crystal & space group & system & functional & remark & energy of the overall reaction per atom removed [eV] \\
\hline
MgCl2 surface with (10-14) orientation & - & reaction Mg* + 2 Cl* + Hacac(g) → Mg vacancy + MgCl(acac)(g) + HCl(g) at a top Mg atom (originally bonded to 5 Cl), 1.56 nm² surface cell & HSE06-D3(BJ)//r²SCAN+rVV10 & r2SCAN+rVV10 missed its lab check on which materials etch & 2.82 \\
In2O3 (bulk) & Ia-3 & etch reaction 1/2 In2O3(s) + 3 HCOOH(g) → In(HCOO)3(g) + 1.5 H2O(g) & r²SCAN+rVV10 & - & 0.28 \\
surface-fluorinated monoclinic HfO2(-111) (F coverage: 18.3 atoms/nm²) & - & reaction Hf* + 4 F* + 2 HNMe2(g) → Hf vacancy + HfF2(NMe2)2(g) + 2 HF(g) at a top Hf atom (originally bonded to already come out onto the surface, 6.3 Å from its site, and has 6 F), restructured surface, 1.31 nm² supercell & rev-vdW-DF2//r²SCAN+rVV10 & r2SCAN+rVV10 missed its lab check on which materials etch; the surface has many rebuilt forms, and lower ones may exist; the surface is metastable, as it has a lower form & 4.41 \\
NiO (bulk) & Fm-3m & etch reaction NiO(s) + 2 Hacac(g) → Ni(acac)2(g) + H2O(g) & rev-vdW-DF2//r²SCAN+rVV10 & only r2SCAN+rVV10 has a lab check's verdict; another spin state is close in energy & -0.37 \\
amorphous HfF4 & - & reaction Hf* + 4 F* + PMe3(g) → Hf vacancy + HfF4(PMe3)(g) at a top Hf atom (originally bonded to 6 F), 1.39 nm² cell & RPBE//r²SCAN+rVV10 & not checked against measurements; one site of one small amorphous model & 0.14 \\
GaF3 (bulk) & R-3c & etch reaction GaF3(s) + 2 HCOOH(g) → GaF(HCOO)2(g) + 2 HF(g) & RPBE//r²SCAN+rVV10 & only r2SCAN+rVV10 has a lab check's verdict & 0.92 \\
NiCl2 surface with (10-14) orientation & - & reaction Ni* + 2 Cl* + 2 CH4(g) → Ni vacancy + Ni(CH3)2(g) + 2 HCl(g) at a top Ni atom (originally bonded to 5 Cl), 1.44 nm² surface cell & ωB97M-V//r²SCAN+rVV10 & r2SCAN+rVV10 missed its lab check on which materials etch; another spin state is close in energy & 7.27 \\
YF3 (bulk) & Pnma & etch reaction YF3(s) + PMe3(g) → YF3(PMe3)(g) & r²SCAN+rVV10 & - & 3.56 \\
amorphous Al2O3 with 7.2×10¹⁴ F atoms/cm² & - & reaction Al* + 3 F* + C2H6(g) → Al vacancy + AlF2(C2H5)(g) + HF(g) at a top Al atom (originally bonded to 2 O and 2 F), 1.11 nm² surface cell & rev-vdW-DF2//r²SCAN+rVV10 & r2SCAN+rVV10 missed its lab check on which materials etch; one patch of a glass that a learned potential made; the surface is metastable, as it has a lower form & 4.52 \\
amorphous ZrF4 & - & reaction Zr* + 4 F* + CH4(g) → Zr vacancy + ZrF3(CH3)(g) + HF(g) at a top Zr atom (originally bonded to 6 F), 1.39 nm² cell & ωB97M-V//r²SCAN+rVV10 & r2SCAN+rVV10 missed its lab check on which materials etch; one site of one small amorphous model & 5.30 \\
α-AlF3(01-12) at its fivefold-coordinated site & - & reaction Al* + 3 F* + 2 H(Me2amd)(g) → Al vacancy + AlF(Me2amd)2(g) + 2 HF(g) (Me2amd = N,N'-dimethylacetamidinate) at a top Al atom (originally bonded to 5 F), 1.92 nm² surface cell & HSE06-D3(BJ)//r²SCAN+rVV10 & r2SCAN+rVV10 missed its lab check on which materials etch & 5.30 \\
surface-fluorinated monoclinic ZrO2(-111) (F coverage: 18.0 atoms/nm²) & - & reaction Zr* + 4 F* + NH3(g) → Zr vacancy + ZrF4(NH3)(g) at a top Zr atom (originally bonded to already come out onto the surface, 6.4 Å from its site, and has 6 F), restructured surface, 1.33 nm² supercell & rev-vdW-DF2//r²SCAN+rVV10 & not checked against measurements; the surface has many rebuilt forms, and lower ones may exist; the surface is metastable, as it has a lower form & 1.08 \\
HfF4 (bulk) & C2/c & etch reaction HfF4(s) + 4 C2H6(g) → Hf(C2H5)4(g) + 4 HF(g) & ωB97M-V//r²SCAN+rVV10 & only r2SCAN+rVV10 has a lab check's verdict & 12.72 \\
β-Ga2O3 (010), clean surface & - & reaction Ga* + 3 HCl(g) + PMe3(g) → Ga vacancy holding 3 H + GaCl3(PMe3)(g) at a top Ga atom (originally bonded to 3 O), 1.37 nm² surface cell & r²SCAN+rVV10 & not checked against measurements; the surface is metastable, as it has a lower form & -5.61 \\
InF3(01-12) & - & reaction In* + 3 F* + 3 Sn(acac)2(g) → In vacancy + In(acac)3(g) + 3 SnF(acac)(g) at a top In atom (originally bonded to 6 F), 1.17 nm² cell & r²SCAN+rVV10 & this method missed its lab check on which materials etch & 2.70 \\
amorphous-phase AlOF & - & reaction Al* + 3 F* + TMEDA(g) → Al vacancy + AlF3(TMEDA)(g) (TMEDA = tetramethylethylenediamine) at a top Al atom (originally bonded to 4 F and 2 O), restructured surface, 1.39 nm² supercell & rev-vdW-DF2//r²SCAN+rVV10 & not checked against measurements; one site of one small amorphous model & 2.68 \\
NiF2 surface with (110) orientation & - & reaction Ni* + 2 F* + 2 Al(CH3)3(g) → Ni vacancy + Ni(CH3)2(g) + 2 AlF(CH3)2(g) at a top Ni atom (originally bonded to 5 F), 1.20 nm² surface cell & HSE06-D3(BJ)//r²SCAN+rVV10 & r2SCAN+rVV10 missed its lab check on which materials etch; another spin state is close in energy & 3.71 \\
clean Y2O3(111) surface of the bixbyite phase & - & reaction Y* + 3 HCl(g) + pyridine(g) → Y vacancy holding 3 H + YCl3(py)(g) (py = pyridine) at a top Y atom (originally bonded to 5 O), 1.94 nm² surface cell & rev-vdW-DF2//r²SCAN+rVV10 & not checked against measurements & -1.68 \\
ScF3 (bulk) & Pm-3m & etch reaction ScF3(s) + 3 H(Me2amd)(g) → Sc(Me2amd)3(g) + 3 HF(g) (Me2amd = N,N'-dimethylacetamidinate) & r²SCAN+rVV10 & - & 4.84 \\
elemental Ir in bulk form & Fm-3m & etch reaction Ir(s) + 2 Hhfac(g) → Ir(hfac)2(g) + H2(g) & RPBE//r²SCAN+rVV10 & only r2SCAN+rVV10 has a lab check's verdict & 2.43 \\
fluorinated wurtzite ZnO(10-10), with 11.9 F per nm² & - & reaction Zn* + 2 F* + 2 SiCl4(g) → Zn vacancy + ZnCl2(g) + 2 SiFCl3(g) at a top Zn atom (originally bonded to 4 F and 1 O), 1.34 nm² cell & ωB97M-V//r²SCAN+rVV10 & r2SCAN+rVV10 missed its lab check on which materials etch; the surface is metastable, as it has a lower form & 0.28 \\
CoCl2(10-14) & - & reaction Co* + 2 Cl* + HI(g) → Co vacancy + CoClI(g) + HCl(g) at a top Co atom (originally bonded to 5 Cl), 1.49 nm² cell & HSE06-D3(BJ)//r²SCAN+rVV10 & r2SCAN+rVV10 missed its lab check on which materials etch & 2.83 \\
LiF (bulk) & Fm-3m & etch reaction LiF(s) + 2 pyridine(g) → LiF(py)2(g) (py = pyridine) & RPBE//r²SCAN+rVV10 & only r2SCAN+rVV10 has a lab check's verdict & 0.90 \\
CaF2 (bulk) & Fm-3m & etch reaction CaF2(s) + HCl(g) → CaFCl(g) + HF(g) & rev-vdW-DF2//r²SCAN+rVV10 & only r2SCAN+rVV10 has a lab check's verdict & 3.96 \\